Computed values

| compound | symmetry | system | functional | remark | result |
|---|---|---|---|---|---|
| bixbyite Y2O3 | - | N–N complex (N_O–N_O), charge +3, spin 1/2, about C1 symmetry, nucleus: O with 4 Y at 2.15 to 2.39 Å, 4.01 Å from the atom with the most spin | r2SCAN on HSE06 geometries | - | ¹⁷O quadrupole coupling constant -1.44 MHz; site spin magnetisation (Voronoi-cell integration) 0.013 electrons |
| isolated slab with 8 metal-atom layers built from bulk P42/nmc Hf0.5Zr0.5O2 in the (112) orientation | - | 5 H2O adsorbed on each side of the slab per 37 Å² cell, Hf and Zr on alternating planes, indexed to a 3.6 × 3.6 × 5.2 Å bulk cell | r2SCAN+rVV10 | not checked against measurements; it may have no barrier to the lower form; some molecules are loosely bound and turn easily; sensitive to the arrangement of H; only metastable | absolute value of the vacuum-level discontinuity across the film 0.45 eV |
| a single Zr adatom on Zn(0001) | - | - | r2SCAN+rVV10 | this method missed its lab check on barriers | activation energy for adatom hopping along the easiest direction 0.877 eV |
| TaC | Fm-3m | fully relaxed (111)[11-2] shear deformation | RPBE | the same calculation in r2SCAN missed its lab check; in r2SCAN an instability sets in before the peak | τ_ideal (true shear stress, first peak) 53.2 GPa |
| VN | P-6m2 | interstitial Ag | RPBE on r2SCAN geometries | not checked against measurements; it pushes an atom of V off its site | heat of solution of Ag from bulk silver 14.48 eV |
| a C dangling bond (backed by three Si) with added Cl near the interface of Al2O3 on 4H-SiC(0001) | - | 1.1 Å into the 4H-SiC from interface 2, the C face, (000-1), of 4H-SiC against Al2O3 | HSE06 | one site in one model; the site was built around H, so may be tight; a lower structure may be missing; the passivant also bonds to other atoms; not checked against measurements | detachment energy of chlorine as a free atom, with the charge state staying at 0 0.41 eV; binding energy of Cl relative to the gas-phase atom (Fermi energy at the valence-band maximum of 4H-SiC, positive if favourable) 0.41 eV |
| clean (111) surface of iridium | - | C atom (in C2H6N; bonded to 3 H and N; one of 2 alike) of the adsorbed product of the step Hf(NMe2)4 → Hf(NMe2)3* + NMe2*, adsorbate coverage of 0.98 per nm² | RPBE ΔSCF on r2SCAN+rVV10 geometries | not checked against measurements; the product may have lower forms | core-level C 1s binding-energy shift (relative to C bonded to 3 H and N in gaseous Hf(NMe2)4, a mean over 8 such atoms, after adding the adsorbate-free surface's work function) -0.41 eV |
| NiSi2 | Fm-3m | Mn on Ni's site, rich limits set by the pure elements or spontaneous vacancies, ignoring other compounds | PBEsol on r2SCAN geometries | not checked against measurements | heat of solution of bulk manganese at the Ni-rich limit -0.47 eV; heat of solution of bulk manganese at the Si-rich limit -1.83 eV |
| Ru2Al3 | I4/mmm | Fe at the Ru position (Fe_Ru), chemical potentials bounded by the elemental phases or spontaneous vacancy formation, competing compounds not considered | RPBE on r2SCAN geometries | not checked against measurements | heat of solution of bulk iron at the Ru-rich limit 1.22 eV; heat of solution of bulk iron at the Al-rich limit -0.47 eV |
| H2O2/HCl oxidation of the Ge-H bond in the germanium cluster model Ge(GeH3)3-H, in water | - | 3 additional explicit water molecules, 1 M preassociated etchant, single-step oxidation | LC-ωPBE-D3(BJ)/SMD//B3LYP-D4 | this method missed its lab check; the change with temperature is unreliable; ωB97M-V's barriers for Ge and SiGe are far above those from measured etch rates | per-bond log10 TST rate (rate in s⁻¹) for 1 M preassociated etchant at T = 80 °C -9.6 |
| dissociative step Si2H6* → 2 SiH3* on the Si-terminated Mo3Si(110) slab precovered to 5.9 I nm⁻² | - | lateral cell area: 1.35 nm² | rev-vdW-DF2 | this method missed its lab check on clean surfaces' barriers; it may split as it lands; the layer rearranges into a higher form than its reference, and a lower one may exist | forward barrier Ea,fwd, referenced to the adsorbed reactant 1.73 eV |
| YF3(010) with one added YF3 unit | - | reaction Y* + 3 F* + 3 Al(CH3)3(g) → Y(CH3)3(g) + 3 AlF(CH3)2(g) at the added Y atom (originally bonded to 6 F), 1.66 nm² cell | ωB97M-V//r2SCAN+rVV10 | r2SCAN+rVV10 missed its lab check on which materials etch | energy of the overall reaction per atom removed 5.27 eV |
| O vacancy in the near-interface region of SiO2 on polar-face GaN | - | 1.1 Å into the amorphous SiO2 from interface 2, the N face, (000-1), of GaN against SiO2, total charge 0, reaction: Si-Si + H2 → Si-H + H-Si | r2SCAN+rVV10 | one path at one site in one model; not checked against measurements | Ea (forward) 2.45 eV; reverse energy barrier 1.77 eV; reaction energy (negative = exothermic) 0.67 eV |
| amorphous Ga-Zn oxide (Ga:Zn = 1:1) | - | O atom (bonded to 2 Ga and 1 Zn; 3.79 Å from the defect) at interstitial H (charge -1; as H on metal; nearest metals Zn at 1.6 Å, Zn at 1.7 Å, Ga at 2.8 Å, Ga at 3.3 Å and Zn at 3.4 Å) | r2SCAN | such values missed their lab check; a learned potential made the glass; usually not the lowest form at this charge; includes a lasting rearrangement of the glass | ¹⁷O C_Q 6.44 MHz; quadrupole asymmetry parameter η 0.40 |
| rutile SnO2 | P42/mnm | Zn on Sn's site, charge 0, spin 1, about C2v symmetry, nucleus: O with 2 Sn at 2.03 Å and 1 Zn at 2.08 Å, 2.92 Å from the atom with the most spin, mean of 2 alike | HSE06 | a lower, rearranged state exists | oxygen-17 hyperfine interaction tensor eigenvalue closest to zero 0.52 MHz; principal component of A(¹⁷O) with the second-largest magnitude -1.28 MHz; ¹⁷O HFC principal value Aii (greatest in magnitude) -6.18 MHz; core spin-polarisation contribution to A_iso(¹⁷O) 2.12 MHz |
| CH3OH* → CH3* + OH* on ruthenium(10-15) with a preadsorbed chd layer of 1.2 molecules per nm² | - | 1.69 nm² cell, chd: 1,3-cyclohexadiene | RPBE//rev-vdW-DF2 | not checked against measurements | energy change of the surface reaction, each species adsorbed on its own -1.11 eV |
| the reaction 5 TiCpCl3(g) + 27/2 Si2Cl6(g) + 5/2 H2(g) → Ti5Si3(s) + 24 SiCl4(g) + 5 CpH(g) | - | - | rev-vdW-DF2 | this method missed its lab check, putting depositions too far uphill | E_elec(products) − E_elec(reactants) 5.80 eV; free energy change of the reaction at 200 °C, 1 bar of each gas 1.43 eV; free energy change of the reaction at 300 °C, 1 bar of each gas 0.61 eV; free energy change of the reaction at 400 °C, 1 bar of each gas -0.17 eV |
| IrSi | Pnma | Sn interstitial migration, lattice parameters b < a < c | optB86b-vdW on r2SCAN geometries | not checked against measurements | migration energy along [010] 2.25 eV; migration barrier in all three dimensions 2.38 eV; dissolution energy of Sn at the rate-limiting saddle point (reference: bulk tin) 5.02 eV |
| isolated slab with 5 metal-atom layers built from bulk P42/nmc HfO2 in the (101) orientation | - | H2O adsorbed on both surfaces at 2 per 45 Å² each, indexed to lattice parameters 3.6, 3.6 and 5.2 Å | one-shot HSE06 on r2SCAN+rVV10 orbitals and geometries | the same calculation in r2SCAN+rVV10 missed its lab check; the bare film is only metastable; it may have no barrier to the lower form; only metastable | mean H2O uptake energy per molecule, relative to the adsorbate-free film (negative if downhill) -1.355 eV |
| the aqueous cleavage of the Ga-As bond of Ga(OH)2(H2O)-AsH2 (a cluster model of GaAs) by HF | - | 2 further explicit waters, etchant at 1 mol/L, a path on which the metal first binds the new group | r2SCAN-D4/SMD//B3LYP-D4 | this method missed its lab check; in ωB97M-V/SMD it lies below a neighboring minimum, so is no barrier from that side; includes the metal's uptake of water; the metal may hold too few waters | free energy at 25 °C of the third activated complex (cleavage of the Ga-As bond) with the separated reactants taken as zero -9.4 kJ/mol |
| amorphous In-Ga-Zn oxide (In:Ga:Zn = 2:3:1) | - | O atom (bonded to 2 Ga and 1 Zn at 1.81 to 1.96 Å), defect-free, quenched sample 7 | LAK on r2SCAN geometries | such values missed their lab check; a learned potential made the glass | ¹⁷O C_Q 3.89 MHz |
| amorphous InGaZnO4 (cooled at 270 K/ps) | - | O atom (bonded to 2 In and 2 Zn; 3.51 Å from the defect) at an O vacancy with one H 3.0 Å away (charge -1; as H on metal; the missing O was bonded to 1 In, 1 Ga and 1 Zn; the metals nearest to the vacant site are Zn at 1.6 Å, In at 2.0 Å, Ga at 2.5 Å, Zn at 3.1 Å and Zn at 3.5 Å) | r2SCAN | not checked against measurements; a learned potential made the glass; it may ionize in a larger cell; metals trap two of the electrons, and in HSE06 such forms are almost never as stable as charge +1; includes a lasting rearrangement of the glass; without the cell's charged background, about 0.2 eV higher per unit of positive charge; with the core hole its sign may differ | initial-state O 1s core-level shift (CLS) from the mean O binding energy in the defect-free film -0.19 eV; initial-state ΔBE(O 1s) vs. the same atom without the defect -0.25 eV |
| InAl3P4 | P-43m | Pb at the In position (Pb_In), ordered alloy | HSE06 | a lower state may be missing; a further charge may be stable; this method missed its lab check | highest thermodynamically stable charge state 1 e; q_min (lowest stable charge state) -1 e |
| W(CH3)6 adsorbed on the silicon-terminated (112) face of tetragonal WSi2 already covered with 4.8 iodine atoms per square nanometer | - | lateral cell area: 1.24 nm² | RPBE//rev-vdW-DF2 | the same calculation in rev-vdW-DF2 missed its lab check on clean surfaces | adsorption energy (negative values indicate binding) 0.18 eV; shift in adsorption energy vs. the clean surface (positive if weaker) -0.20 eV |
| amorphous oxide with a metal composition of In:Ga:Zn = 2:1:3 | - | Ga atom (neighbours O at 1.82, 1.86 and 1.90 Å; H at 1.55 Å; nearest metal Zn at 3.04 Å; 1.55 Å from the defect) at an O vacancy with one H 2.2 Å away (charge -1; as H on metal; the missing O was bonded to 1 Ga and 2 Zn; the metals nearest to the vacant site are In at 1.6 Å, In at 1.8 Å, Ga at 2.5 Å, Zn at 2.6 Å and Zn at 3.2 Å) | LAK on r2SCAN geometries | such values missed their lab check; a learned potential made the glass; the structure isn't a minimum in HSE06; metals trap two of the electrons, and in HSE06 such forms are almost never as stable as charge +1; includes a lasting rearrangement of the glass | ⁷¹Ga quadrupole coupling constant (C_Q) -17.0 MHz; quadrupole asymmetry parameter η 0.59 |
| the gas-phase dissociation Y(iPr)Cl2⁺ → Y(iPr)Cl + Cl⁺ | - | - | ωB97M-V//ωB97X-D3(BJ) | not checked against measurements | 0 K dissociation energy 10.81 eV |
| Ti(C6H6)2* → Ti(C6H6)* + C6H6* step on Si-terminated C54 TiSi2(111) at a N(CH3)2 pre-coverage of 3.9 nm⁻² | - | lateral cell area: 1.82 nm² | optB88-vdW//rev-vdW-DF2 | the same calculation in rev-vdW-DF2 missed its lab check on clean surfaces' barriers; the barrier may be too high, as the path starts above the reactants' lowest state; the layer rearranges into a higher form than its reference, and a lower one may exist; the search may have missed a lower arrangement of the layer; DFT didn't follow the whole path; it binds differently on the clean surface; the clean surface's value is doubtful | ΔEa,app (covered − clean), with gas-phase reference states 1.62 eV |
| ZrO2(-111) (monoclinic, clean surface) | - | ordered monolayer of the thiol C7H8S (R-SH → RS* + H*, R = benzyl, H* on a surface anion), 1-molecule cell, 2.25 molecules/nm² | BEEF-vdW on rev-vdW-DF2 geometries | not checked against measurements | ΔE_rxn per molecule (vs uncoated surface + gas, negative if favourable) -1.30 eV |
| monoclinic Ga2O3 | - | C–vacancy complex (C_O–V_O), 3-fold Ga-coordinated O site (mean distance 1.91 Å) and 4-fold Ga-coordinated O site (mean distance 2.01 Å), total magnetic moment 1 μB for q = -1 and 0 μB for q = -2, metastable configuration for q = -2 | HISS | one charge is never the lowest (negative U); the host also self-traps holes; such values missed their lab check | luminescence band width at 0 K for capture of a hole by the defect with charge -2 0.51 eV |
| alpha-Al2O3 | - | Y–H complex (Y_Al–H_i), charge +1, atom: Al with 6 O at 1.78 to 2.19 Å, 2.1 Å from the defect | r2SCAN ΔSCF | such values missed their lab check, which had only other elements | Al 2p core-level binding energy shift from the defect-free crystal 0.59 eV; initial-state Al 2p binding-energy shift with respect to the pristine crystal 0.60 eV; final-state term of the Al 2p CLS (referenced to the defect-free bulk) -0.01 eV |
| Mo(CO)6(a) → Mo(CO)5(a) + CO(a) on oxygen-precovered molybdenum (321) at 10.8 O nm⁻² | - | surface cell area 1.67 nm² | harmonic transition-state theory on optB88-vdW//rev-vdW-DF2 | the same calculation in rev-vdW-DF2 missed its lab check on clean surfaces' barriers; the layer rearranges into a higher form than its reference, and a lower one may exist; any barrier to entering the layer is left out; may be too fast, as any rise to the separated fragments isn't counted | log10 of the reactive sticking coefficient at 300 °C, neglecting site blocking by the layer -7.2 |
| Ga dangling bond with two As and one O back-bond near the Al2O3/cation-terminated In0.5Ga0.5As(001) interface | - | 0.5 Å into the In0.5Ga0.5As from interface 1, the upper cation-terminated (001) face of In0.5Ga0.5As against Al2O3, total charge 0, reaction: Ga• + HF → Ga-F + H | HSE06 | one path at one site in one model; the released atom ends up bonded, not free; an end point may not be fully relaxed; more than one step, with one saddle converged; the path dips below its start; the reactants have a lower arrangement; not checked against measurements | Ea (forward) 0.75 eV |